harmonic transition-state theory on optB88-vdW//rev-vdW-DF2 run on surface reaction Ta(CH3)(NH2)Cl2* → Ta(NH2)Cl2* + CH3* on the N termination of ε-phase TaN(10-11) (remark: the same calculation in rev-vdW-DF2 missed its lab check on barriers; the barrier may be too low, as DFT didn't follow the whole path) finished: log10 of the forward rate constant in s⁻¹ (200 °C) = 7.2, log10 of the forward rate constant in s⁻¹ (300 °C) = 8.2, log10 of the forward rate constant in s⁻¹ (400 °C) = 9.0, log10 of the backward rate constant in s⁻¹ (300 °C, per site at unit coverages) = 3.4
harmonic transition-state theory on optB88-vdW//rev-vdW-DF2 run on elementary step *SiI2OCH(CH2N(CH3)2)(CH3) → *SiIOCH(CH2N(CH3)2)(CH3) + *I over NiSi2(111) (Si-terminated) (remark: the same calculation in rev-vdW-DF2 missed its lab check on barriers) finished: log10 of the forward rate constant in s⁻¹ (200 °C) = 7.1, log10 of the forward rate constant in s⁻¹ (300 °C) = 8.1, log10 of the forward rate constant in s⁻¹ (400 °C) = 8.8, log10 of the backward rate constant in s⁻¹ (300 °C, per site at unit coverages) = 8.3
harmonic transition-state theory on RPBE//rev-vdW-DF2 run on CHOH* dissociation to COH* + H* at the (111) surface of copper finished: log10 of the forward rate constant in s⁻¹ (200 °C) = 5.8, log10 of the forward rate constant in s⁻¹ (300 °C) = 7.1, log10 of the forward rate constant in s⁻¹ (400 °C) = 8.0, log10 of the backward rate constant in s⁻¹ (300 °C, per site at unit coverages) = 8.0
harmonic transition-state theory on RPBE//rev-vdW-DF2 run on TiNBr2* decomposition to TiBr2* + N* on the mixed N–Ti termination of TiN(100) finished: log10 of the forward rate constant in s⁻¹ (200 °C) = -18.9, log10 of the forward rate constant in s⁻¹ (300 °C) = -13.4, log10 of the forward rate constant in s⁻¹ (400 °C) = -9.5, log10 of the backward rate constant in s⁻¹ (300 °C, per site at unit coverages) = 11.4
harmonic transition-state theory on rev-vdW-DF2 run on MoBr2* dissociation to MoBr* + Br* at the (110) surface of molybdenum (remark: this method missed its lab check on barriers; the barrier may be too low, as DFT didn't follow the whole path) finished: log10 of the forward rate constant in s⁻¹ (200 °C) = 10.0, log10 of the forward rate constant in s⁻¹ (300 °C) = 10.5, log10 of the forward rate constant in s⁻¹ (400 °C) = 10.8, log10 of the backward rate constant in s⁻¹ (300 °C, per site at unit coverages) = 9.8
harmonic transition-state theory on r2SCAN+rVV10//rev-vdW-DF2 run on surface decomposition of SiBr2I* to SiBrI* + Br* on the Si termination of tetragonal-phase WSi2(112) (remark: the same calculation in rev-vdW-DF2 missed its lab check on barriers; the saddle is mainly another motion than the bond's breaking) finished: log10 of the forward rate constant in s⁻¹ (200 °C) = 11.2, log10 of the forward rate constant in s⁻¹ (300 °C) = 11.4, log10 of the forward rate constant in s⁻¹ (400 °C) = 11.5, log10 of the backward rate constant in s⁻¹ (300 °C, per site at unit coverages) = 6.1
harmonic transition-state theory on rev-vdW-DF2 run on reaction H2* → 2 H* on Si-terminated C49-TiSi2(021) (axes a < c < b) (remark: this method missed its lab check on barriers; DFT didn't follow the whole path) finished: log10 of the forward rate constant in s⁻¹ (200 °C) = 8.2, log10 of the forward rate constant in s⁻¹ (300 °C) = 8.5, log10 of the forward rate constant in s⁻¹ (400 °C) = 8.7, log10 of the backward rate constant in s⁻¹ (300 °C, per site at unit coverages) = 5.5, log10 of the reaction probability per collision from the gas (300 °C) = -2.5
harmonic transition-state theory on optB88-vdW//rev-vdW-DF2 run on CH2* ⟶ CH* + H* at the Si-terminated (011) facet of RhSi (MnP structure type, lattice constants b < a < c) (remark: the same calculation in rev-vdW-DF2 missed its lab check on barriers) finished: log10 of the forward rate constant in s⁻¹ (200 °C) = -0.8, log10 of the forward rate constant in s⁻¹ (300 °C) = 1.7, log10 of the forward rate constant in s⁻¹ (400 °C) = 3.4, log10 of the backward rate constant in s⁻¹ (300 °C, per site at unit coverages) = 7.8
harmonic transition-state theory on RPBE//rev-vdW-DF2 run on reaction Ni(EtCp)* + O* → Ni* + cyclo[C(CH2CH3)(O)CHCHCHCH]* on Ni(111) (remark: close to its periodic image, so may depend on the cell's size; DFT didn't follow the whole path) finished: log10 of the forward rate constant in s⁻¹ (200 °C, per site at unit coverages) = -16.0, log10 of the forward rate constant in s⁻¹ (300 °C, per site at unit coverages) = -11.1, log10 of the forward rate constant in s⁻¹ (400 °C, per site at unit coverages) = -7.6, log10 of the backward rate constant in s⁻¹ (300 °C, per site at unit coverages) = 5.6
harmonic transition-state theory on optB88-vdW//rev-vdW-DF2 run on the reaction CH2NH2* → CH2NH* + H* on Al-terminated Al3Ti(110) (remark: the same calculation in rev-vdW-DF2 missed its lab check on barriers) finished: log10 of the forward rate constant in s⁻¹ (200 °C) = 3.7, log10 of the forward rate constant in s⁻¹ (300 °C) = 5.3, log10 of the forward rate constant in s⁻¹ (400 °C) = 6.4, log10 of the backward rate constant in s⁻¹ (300 °C, per site at unit coverages) = 5.3
harmonic transition-state theory on rev-vdW-DF2 run on the reaction CO* → C* + O* on Ru(0001) precovered with 5.9 CO per nm², 1.02 nm² cell (remark: this method missed its lab check on clean surfaces' barriers) finished: log10 of the forward rate constant in s⁻¹ (200 °C) = -8.8, log10 of the forward rate constant in s⁻¹ (300 °C) = -5.2, log10 of the forward rate constant in s⁻¹ (400 °C) = -2.6, log10 of the backward rate constant in s⁻¹ (300 °C, per site at unit coverages) = -4.8
harmonic transition-state theory on optB88-vdW//rev-vdW-DF2 run on dissociation of Mo(NH)F4* into MoF4* and NH* on Mo/N-terminated β-Mo2N(001) (remark: the same calculation in rev-vdW-DF2 missed its lab check on barriers) finished: log10 of the forward rate constant in s⁻¹ (200 °C) = -2.4, log10 of the forward rate constant in s⁻¹ (300 °C) = 0.3, log10 of the forward rate constant in s⁻¹ (400 °C) = 2.2, log10 of the backward rate constant in s⁻¹ (300 °C, per site at unit coverages) = -1.1
harmonic transition-state theory on optB88-vdW//rev-vdW-DF2 run on reaction Mo(CH3C(CH2)(CH3)N)((CH3)3CN)(N(CH3)2)2* → Mo((CH3)3CN)(N(CH3)2)2* + CH3C(CH2)(CH3)N* on Si-terminated tetragonal MoSi2(112) (remark: the same calculation in rev-vdW-DF2 missed its lab check on barriers; the barrier may be far too high, as the path may not begin at the reactant's lowest pose) finished: log10 of the forward rate constant in s⁻¹ (200 °C) = -3.8, log10 of the forward rate constant in s⁻¹ (300 °C) = -1.0, log10 of the forward rate constant in s⁻¹ (400 °C) = 0.9
harmonic transition-state theory on r2SCAN+rVV10//rev-vdW-DF2 run on PH2* dissociation to PH* + H* at the (0001) surface of cobalt (remark: the same calculation in rev-vdW-DF2 missed its lab check on barriers; the saddle is mainly another motion than the bond's breaking) finished: log10 of the forward rate constant in s⁻¹ (200 °C) = 10.8, log10 of the forward rate constant in s⁻¹ (300 °C) = 11.2, log10 of the forward rate constant in s⁻¹ (400 °C) = 11.4, log10 of the backward rate constant in s⁻¹ (300 °C, per site at unit coverages) = 8.3
harmonic transition-state theory on r2SCAN+rVV10//rev-vdW-DF2 run on reaction Al(CH3)2(Cp)* → Al(CH3)(Cp)* + CH3* on Al/Ni-terminated NiAl(110) (remark: the same calculation in rev-vdW-DF2 missed its lab check on barriers) finished: log10 of the forward rate constant in s⁻¹ (200 °C) = 6.4, log10 of the forward rate constant in s⁻¹ (300 °C) = 7.6, log10 of the forward rate constant in s⁻¹ (400 °C) = 8.5, log10 of the backward rate constant in s⁻¹ (300 °C, per site at unit coverages) = 9.1, log10 of the reaction probability per collision from the gas (300 °C) = 0.0
harmonic transition-state theory on optB88-vdW//rev-vdW-DF2 run on CH3CH2CH2C* dissociation to CH3CH2CHC* + H* on the IrAl(110) surface exposing both Al and Ir (remark: the same calculation in rev-vdW-DF2 missed its lab check on barriers) finished: log10 of the forward rate constant in s⁻¹ (200 °C) = 6.2, log10 of the forward rate constant in s⁻¹ (300 °C) = 7.3, log10 of the forward rate constant in s⁻¹ (400 °C) = 8.1, log10 of the backward rate constant in s⁻¹ (300 °C, per site at unit coverages) = 4.6
harmonic transition-state theory on rev-vdW-DF2 run on bond scission of adsorbed CHNH2 that gives NH2* and CH* on the Al-terminated (110) surface of Al3Ta (remark: this method missed its lab check on barriers) finished: log10 of the forward rate constant in s⁻¹ (200 °C) = 7.2, log10 of the forward rate constant in s⁻¹ (300 °C) = 8.4, log10 of the forward rate constant in s⁻¹ (400 °C) = 9.2, log10 of the backward rate constant in s⁻¹ (300 °C, per site at unit coverages) = -2.0
harmonic transition-state theory on optB88-vdW//rev-vdW-DF2 run on the reaction SiH2Cl* → SiHCl* + H* on Ni-terminated δ-Ni2Si(100) (axes b < a < c) (remark: the same calculation in rev-vdW-DF2 missed its lab check on barriers) finished: log10 of the forward rate constant in s⁻¹ (200 °C) = 10.4, log10 of the forward rate constant in s⁻¹ (300 °C) = 10.9, log10 of the forward rate constant in s⁻¹ (400 °C) = 11.3, log10 of the backward rate constant in s⁻¹ (300 °C, per site at unit coverages) = 12.7
harmonic transition-state theory on r2SCAN+rVV10//rev-vdW-DF2 run on CHOH* dissociation to HCO* + H* at the (111) surface of rhodium (remark: the same calculation in rev-vdW-DF2 missed its lab check on barriers; the slab's lower magnetic state isn't used) finished: log10 of the forward rate constant in s⁻¹ (200 °C) = 8.6, log10 of the forward rate constant in s⁻¹ (300 °C) = 9.5, log10 of the forward rate constant in s⁻¹ (400 °C) = 10.1, log10 of the backward rate constant in s⁻¹ (300 °C, per site at unit coverages) = 3.3
harmonic transition-state theory on rev-vdW-DF2 run on *CH3CH2CH → *CH3CH2C + *H on TaSi2(10-12) (Si-terminated) (remark: this method missed its lab check on barriers) finished: log10 of the forward rate constant in s⁻¹ (200 °C) = 9.8, log10 of the forward rate constant in s⁻¹ (300 °C) = 10.4, log10 of the forward rate constant in s⁻¹ (400 °C) = 10.8, log10 of the backward rate constant in s⁻¹ (300 °C, per site at unit coverages) = 7.4
harmonic transition-state theory on r2SCAN+rVV10//rev-vdW-DF2 run on the reaction AlH3(N(CH3)3)* → AlH3* + N(CH3)3* on Al-terminated θ-CuAl2(001) precovered with 1.1 acac per nm², 1.83 nm² cell, acac: acetylacetonate (remark: the same calculation in rev-vdW-DF2 missed its lab check on clean surfaces' barriers; only an estimate, as no saddle converged; may be too fast, as any rise to the separated fragments isn't counted) finished: log10 of the forward rate constant in s⁻¹ (200 °C) = 2.1, log10 of the forward rate constant in s⁻¹ (300 °C) = 4.1, log10 of the forward rate constant in s⁻¹ (400 °C) = 5.5, log10 of the reaction probability per collision from the gas (300 °C, if the layer doesn't block it) = 0.0
harmonic transition-state theory on optB88-vdW//rev-vdW-DF2 run on the reaction cyclo[CH2CH2CH2CH2CH]* → cyclo[CH2CH2CH2CHCH]* + H* on Ni/Si-terminated NiSi(010) (axes b < a < c) (remark: the same calculation in rev-vdW-DF2 missed its lab check on barriers) finished: log10 of the forward rate constant in s⁻¹ (200 °C) = 3.0, log10 of the forward rate constant in s⁻¹ (300 °C) = 4.8, log10 of the forward rate constant in s⁻¹ (400 °C) = 6.0, log10 of the backward rate constant in s⁻¹ (300 °C, per site at unit coverages) = 0.8
harmonic transition-state theory on optB88-vdW//rev-vdW-DF2 run on C2H6* -> C2H5* + H* on IrSi(011) with Si termination, in the b < a < c setting (remark: the same calculation in rev-vdW-DF2 missed its lab check on barriers) finished: log10 of the forward rate constant in s⁻¹ (200 °C) = 0.3, log10 of the forward rate constant in s⁻¹ (300 °C) = 2.2, log10 of the forward rate constant in s⁻¹ (400 °C) = 3.5, log10 of the backward rate constant in s⁻¹ (300 °C, per site at unit coverages) = 0.2, log10 of the reaction probability per collision from the gas (300 °C) = -9.2
harmonic transition-state theory on RPBE//rev-vdW-DF2 run on SiHOH* dissociation to SiOH* + H* at the (110) surface of tungsten finished: log10 of the forward rate constant in s⁻¹ (200 °C) = 12.8, log10 of the forward rate constant in s⁻¹ (300 °C) = 12.9, log10 of the forward rate constant in s⁻¹ (400 °C) = 12.9, log10 of the backward rate constant in s⁻¹ (300 °C, per site at unit coverages) = 9.2